CrSi4Ti [P2, #3] / DFT-r2SCAN / theoretical band gap Eg: 0.00 eV
Sr2Pd3Ga9 [C2/c] / DFT-r2SCAN / ⟨V_Bader⟩(Sr): 17.4 Å^3 / ⟨V_Bader⟩(Pd): 20.6 Å^3 / ⟨V_Bader⟩(Ga): 17.4 Å^3
AlNbO4 [C2/m, #12] / DFT-r2SCAN / single-crystal elastic constant C44: 62.6 GPa / single-crystal elastic constant C55: 66.8 GPa / single-crystal elastic constant C66: 59.7 GPa / single-crystal elastic constant C15: 2.6 GPa / single-crystal elastic constant C25: -4.9 GPa / single-crystal elastic constant C35: 1.9 GPa
Al4Ge2La2Pd [I4/mmm, #139] / DFT-r2SCAN / Vzz at the Ge nucleus: 1.46 ×10²¹ V/m² / asymmetry parameter of the electric field gradient at Ge: 0.00 / Ge NQCC (absolute value): 6.90 MHz / highest nuclear quadrupole resonance frequency of germanium: 1.15 MHz
AlIrPdSc [F-43m, #216] / DFT-r2SCAN / cell volume per atom: 15.4 Å³/atom
CeO4Pu [R-3m, #166] / r2SCAN shifted to the HSE06 gap / refractive index extrapolated to infinite wavelength: 2.39 / high-frequency dielectric constant ε∞: 5.72 / real part of the complex refractive index at 589 nm: 2.55 / zero-frequency electronic birefringence Δn(0): 0.005 / Δn at 589 nm: 0.039 / direct-transition absorption onset at α = 1 × 10⁴ cm⁻¹: 2.94 eV
Li2O6OsRh [R3, #146] / DFT-r2SCAN / Os spin moment magnitude (with SOC): 0.24 μ_B / net spin magnetisation including spin-orbit coupling: 0.55 μB per formula unit
Sr3Ag4In4 [Immm] / DFT-r2SCAN / PDOS(EF) of strontium 4d orbitals per eV per atom of Sr: 0.63 / PDOS(EF) of silver 4d orbitals per eV per atom of Ag: 0.057 / PDOS(EF) of indium 5s orbitals per eV per atom of In: 0.055 / PDOS(EF) of indium 5p orbitals per eV per atom of In: 0.84
KTl2NiBr6 [P21/c] / r2SCAN+U+rVV10 / cell volume per atom: 29.9 Å³/atom
Al3CoGe2Nb3 [P-62m, #189] / DFT-r2SCAN / ⟨V_Bader⟩(Nb): 15.7 Å^3 / ⟨V_Bader⟩(Co): 22.9 Å^3 / ⟨V_Bader⟩(Al): 7.3 Å^3 / ⟨V_Bader⟩(Ge): 22.1 Å^3
C12H14B2F8N2 [P2_1/c, #14] / r2SCAN+rVV10 / ⟨q_Bader⟩(C): 0.22 e / ⟨q_Bader⟩(H): 0.14 e / ⟨q_Bader⟩(B): 2.51 e / ⟨q_Bader⟩(N): -1.34 e / ⟨q_Bader⟩(F): -0.86 e
C18H24CdN10O6 [P-1, #2] / r2SCAN+rVV10 / dNN(C–H): 1.08 Å / dNN(O–N): 1.24 Å / dNN(C–N): 1.33 Å / dNN(Cd–N): 2.33 Å
Ba3As2 [I-42d] / r2SCAN + spin-orbit coupling / valence-band spin splitting Δv: 0.00 meV / spin splitting of the conduction band: 0.00 meV
GeSb2Te4 [Pbam] / DFT-HSE06 / theoretical smallest direct band-gap energy Eg,dir: 0.54 eV / theoretical E_gap with SO coupling: 0.38 eV / theoretical minimum direct band gap with spin-orbit coupling: 0.56 eV
AsBi2S2 [C2/m, #12] / r2SCAN+rVV10 shifted to the HSE06 gap / n(589 nm) at 6° from the a axis: 4.03 / refractive index approximately perpendicular to (001) at a wavelength of 589 nm: 4.24 / refractive index n along [010] at λ = 589 nm: 4.76
SrLa6Te8 [Fm-3m] / r2SCAN+rVV10 / ⟨V_Bader⟩(Sr): 19.9 Å^3 / ⟨V_Bader⟩(La): 24.5 Å^3 / ⟨V_Bader⟩(Te): 46.2 Å^3
YMg2Pd4Zn [R-3m] / DFT-r2SCAN / CIELAB lightness L*: 81 / colour parameter a*: 1 / CIE b*: 15 / chroma in the CIE L*a*b* colour space: 15
Na3SeF [Pm-3m] / DFT-r2SCAN / theoretical smallest direct band-gap energy Eg,dir: 3.13 eV
Cu3Te2 [P-42_1m, #113] / DFT-r2SCAN / free-carrier plasma frequency: 2.83 eV / RMS Fermi velocity: 2.82 ×10⁵ m/s / ρλ: 18.9 ×10⁻¹⁶ Ω m² / minimum plasma energy ħω_p: 2.59 eV / maximum Drude plasma frequency: 2.94 eV / figure of merit ρλ along the optimal transport axis: 17.4 ×10⁻¹⁶ Ω m²
Mg8PdZn3 [P2] / DFT-r2SCAN / ⟨q_Bader⟩(Mg): 1.30 e / ⟨q_Bader⟩(Pd): -3.33 e / ⟨q_Bader⟩(Zn): -2.37 e
Li4Ni5O10 [P-1, #2] / r2SCAN+U / ⟨q_Bader⟩(Li): 0.91 e / ⟨q_Bader⟩(Ni): 1.45 e / ⟨q_Bader⟩(O): -1.09 e
GeMgO6W [P-31c, #163] / DFT-r2SCAN / electron effective mass in the ab plane: 0.61 m₀ / conduction-band effective mass along c: 4.9 m₀
BCaRu [P-6m2, #187] / DFT-r2SCAN / CIELAB lightness L*: 77 / colour parameter a*: -5 / CIE b*: 5 / chroma in the CIE L*a*b* colour space: 7
BaCdPSbYb [Cmc2_1, #36] / r2SCAN+rVV10 / ⟨q_Bader⟩(Ba): 1.30 e / ⟨q_Bader⟩(Yb): 1.39 e / ⟨q_Bader⟩(Cd): 0.16 e / ⟨q_Bader⟩(Sb): -1.27 e / ⟨q_Bader⟩(P): -1.59 e
CuFeBr4 [I-4] / r2SCAN+U+rVV10 shifted to the HSE06 gap / theoretical optical absorption onset relative to Eg: 0.03 eV / direct-transition absorption onset at α = 10 × 10⁴ cm⁻¹: 2.21 eV / direct absorption coefficient at 589 nm: 0.00 per μm / ideal solar cell efficiency η (thickness L = 0.5 μm, direct absorption): 18.9 %
Al3C3Mo2Ti4 [C2/c, #15] / DFT-r2SCAN / ρλ along the worst axis: 52.5 ×10⁻¹⁶ Ω m²
MgMnRh2 [P4/mmm, #123] / DFT-r2SCAN / bulk elastic modulus: 148 GPa
AlPS4 [I222, #23] / r2SCAN+rVV10 / B/G ratio: 1.97 / longitudinal sound velocity vL: 3.68 km s⁻¹ / transverse sound velocity: 2.03 km s⁻¹ / mean sound speed: 2.26 km s⁻¹ / ΘD: 232 K / lower limit of lattice thermal conductivity: 0.51 W/m-K
CuNBr [P21/c] / r2SCAN+rVV10 shifted to the HSE06 gap / n(589 nm) at 25° from the a axis: 1.95 / refractive index n along [010] at λ = 589 nm: 1.97 / refractive index at 589 nm at 25° to the c axis: 1.99
SSe2Sn2 [Immm, #71] / r2SCAN+rVV10 (remark: metallic, and in good metals electrons carry most of the heat) / B/G ratio: 1.64 / longitudinal sound velocity vL: 3.44 km s⁻¹ / transverse sound velocity: 1.99 km s⁻¹ / mean sound speed: 2.21 km s⁻¹ / ΘD: 224 K / lower limit of lattice thermal conductivity: 0.48 W/m-K
Ge2In6Ir [P-62m, #189] / DFT-r2SCAN / spectral width of the hyperbolic regime: 0.00 eV / mean imaginary dielectric constant ε₂ due to interband transitions at wavelengths of 800 to 2500 nm: 58
AsCl2F6Rb3 [C2/m, #12] / DFT-r2SCAN / electron effective mass along b: 0.97 m₀ / electron effective mass along a direction 10° from [001]: 1.1 m₀ / electron eff. mass (10° off the (100) normal): 1.2 m₀